Simulation summary

Within rev-vdW-DF2, outward transport of oxygen atoms at the ZrSi2 (021) facet terminated by silicon (c < a < b axes, O loading 9.8 atoms/nm² (6 per cell), one atom—the most weakly bound—moving from its preferred site 2.58–5.16 Å deep to its preferred site ≤ 2.58 Å deep, rest of the layer on the surface) (remark: not checked against measurements) is found to have an overall ΔE‡ (no ZPE correction) of 1.04 eV, a ZPE correction to the activation energy of -0.03 eV and a pre-exp. factor (300 °C) of 6.5e+12 s⁻¹.
A substitutional Au impurity at the Si site (AuSi) in 4H-SiC (P63mc, #186) (4H polytype, charge 0, spin 3/2, on the hexagonal site of Si, about C3v symmetry, nucleus: C with 4 Si at 1.87 to 1.89 Å, 4.77 Å from the atom with the most spin, mean of 6 alike) was studied in PBEsol on HSE06 geometries, where its ¹³C isotropic hyperfine parameter a_iso equals 4.36 MHz, its ¹³C anisotropic hyperfine parameter b (A∥ = a + 2b) equals 1.65 MHz and its integrated spin magnetization in the atom's Voronoi volume equals 0.045 electrons.
An O vacancy holding one H (charge 0; as H on metal; the missing O was bonded to 1 In and 2 Zn; nearest metals Zn at 1.5 Å, Zn at 2.2 Å, In at 2.3 Å, Ga at 3.0 Å and Zn at 3.4 Å) in reduced-density amorphous InGaZnO4 (ρ = 5.53 g cm⁻³) was studied in r2SCAN meta-GGA (remark: not checked against measurements; a learned potential made the glass; it may ionize in a larger cell; this form is never the stable one in HSE06), where its square root of the second central moment of the full EPR spectrum due to In, Ga and H hyperfine interactions equals 63.0 mT, its standard deviation of the full EPR spectrum due to In, Ga and H hyperfine splittings excluding the largest-contributing nucleus equals 6.8 mT and its spin PR (fraction of the ~170-atom supercell) equals 0.049.
Within HSE06-D3(BJ)//r2SCAN+rVV10, the etch step (*Si)GeF3 + *Ge-F → *Si + *Ge + GeF4(g) (GeF4 leaving, with a neighbour's F; once the site has reacted with 2 F2) on (100) surface of Si0.5Ge0.5 in the 2×1 reconstruction with one F at each end of every dimer (at the Ge that starts bonded to F at 1.70, F at 1.76, F at 1.76, F at 2.27 and Si at 2.37 Å, whose 2.37 Å bond breaks, 1.22 nm² cell) (remark: r2SCAN+rVV10 missed its lab check on barriers; a higher saddle may lie on the way; may include the relief of strain in an etched pit; one random arrangement of the alloy; the saddle covers only a later part of the step; the saddle covers only part of the step) is found to have a reverse activation energy relative to the adsorbed products of 0.57 eV.